According to PBEsol, Al₃GaC₂O₂ (space group Fmm2) (under uniaxial strain of +0.8% in the [010] direction) (remark: without LO-TO splitting) has a top zone-centre optical mode of 802 cm-1. According to PBEsol, silicon ditelluride (space group I-42d) (under uniaxial strain of -1.6% in the [001] direction) (remark: without LO-TO splitting) has a top zone-centre optical mode of 376 cm-1. At the PET-OMat-S (machine-learned potential) level, ZrTiSi (space group P4/nmm) (remark: without LO-TO splitting) shows a top zone-centre optical mode of 332 cm-1. At the PBEsol level, Hf₂TiRh (space group P4/mmm) (remark: without LO-TO splitting) shows a top zone-centre optical mode of 237 cm-1. According to HSE06, tungstic oxide (space group P-42₁m) ((001) biaxial strain, ε = -1.5%) (remark: without LO-TO splitting) has a top zone-centre optical mode of 1109 cm-1. According to PET-MAD-S 1.6 (machine-learned potential), NbMo2Pt (space group Ama2) (remark: without LO-TO splitting) has a top zone-centre optical mode of 252 cm-1. At the HSE06 level, HgPbF6 (space group R-3) (remark: without LO-TO splitting) shows a top zone-centre optical mode of 553 cm-1. At the HSE06 level, CsLiSnBr₄Cl₂ (space group C2) (remark: without LO-TO splitting) shows a top zone-centre optical mode of 291 cm-1. At the PBEsol level, SrCaC4N4S4 (space group C2) (remark: without LO-TO splitting) shows a top zone-centre optical mode of 2050 cm-1. At the EAM (force field) level, Ag₃Pt₅ (space group Amm2) (remark: without LO-TO splitting) shows a top zone-centre optical mode of 213 cm-1. According to N12, CuHg₂InTe₄ (space group Cm) (remark: without LO-TO splitting) has a top zone-centre optical mode of 163 cm-1. According to MACE-MPA-0 (machine-learned potential), BaLiBSe₃ (space group C2/m) (at p = 6 GPa) (remark: without LO-TO splitting) has a top zone-centre optical mode of 715 cm-1. At the PBEsol level, AgGeSeF (space group P4/nmm) (remark: without LO-TO splitting) shows a top zone-centre optical mode of 250 cm-1. At the r²SCAN level, HfAuZn2 (space group F-43m) (remark: without LO-TO splitting) shows a top zone-centre optical mode of 162 cm-1. At the optB88-vdW level, HfTeSe (space group C2/m) (remark: without LO-TO splitting) shows a top zone-centre optical mode of 201 cm-1. At the PBEsol+D3 level, SrMg₂Bi₂ (space group I4/mmm) (under biaxial strain of +2% in the (001) plane, other dimensions fixed) (remark: without LO-TO splitting) shows a top zone-centre optical mode of 256 cm-1. At the PBEsol level, RuSbAs (space group Pmn2₁) (remark: without LO-TO splitting) shows a top zone-centre optical mode of 279 cm-1. At the r²SCAN+D3(BJ) level, downeyite (selenium(IV) oxide) (sheared by +2.25% between the [110] and [001] axes) (remark: without LO-TO splitting) shows a top zone-centre optical mode of 943 cm-1. According to SevenNet-0 (machine-learned potential), ZrInSeS (space group R3m) (remark: without LO-TO splitting) has a top zone-centre optical mode of 249 cm-1. According to r²SCAN, K₂LiTlCl₆ (space group Fm-3m) (remark: without LO-TO splitting) has a top zone-centre optical mode of 290 cm-1. At the PBEsol level, ordered Ba₀.₅Sr₀.₅Bi₅ (space group C2/m) (remark: without LO-TO splitting) shows a top zone-centre optical mode of 120 cm-1. According to HSE12s, MoPt2Au (space group P4/mmm) (on the lattice of MoPt2Cu) (remark: without LO-TO splitting) has a top zone-centre optical mode of 277 cm-1. According to PBEsol, YCu₂Si (space group P6₃/mmc) (remark: without LO-TO splitting) has a top zone-centre optical mode of 328 cm-1. At the LDA+U level, Mg₂CdZnTe₄ (space group P-4m2) ((110) biaxial strain, ε = +1%) (remark: without LO-TO splitting) shows a top zone-centre optical mode of 293 cm-1. According to HSE06, WMoIrCo (space group Pmmm) (remark: doubtful: a missing or small moment may come from starting with too little spin, or none; without LO-TO splitting) has a top zone-centre optical mode of 241 cm-1. At the PBEsol level, CsSbBr₆ (space group R-3) (remark: without LO-TO splitting) shows a top zone-centre optical mode of 216 cm-1. According to SevenNet-0 (machine-learned potential), V2CSn MAX phase (space group P63/mmc) (remark: without LO-TO splitting) has a top zone-centre optical mode of 525 cm-1. According to r²SCAN, EuInAlGe2 (space group P3m1) (remark: without LO-TO splitting) has a top zone-centre optical mode of 261 cm-1. According to r²SCAN, Li3Tl (space group Fm-3m) (+1% biaxial strain in the (111) plane) (remark: without LO-TO splitting) has a top zone-centre optical mode of 350 cm-1. At the PBEsol level, Sr₂ZnGa₃ (space group Pmm2) (remark: doubtful: it relaxed to a cell whose proportions differ from the given one's by over 8%; without LO-TO splitting) shows a top zone-centre optical mode of 214 cm-1. At the PET-MAD-S 1.6 (machine-learned potential) level, Cd2Zn4Se4STe (space group P1) (remark: without LO-TO splitting) shows a top zone-centre optical mode of 296 cm-1. According to LDA, SrTl2O2 (space group R-3m) (remark: without LO-TO splitting) has a top zone-centre optical mode of 428 cm-1.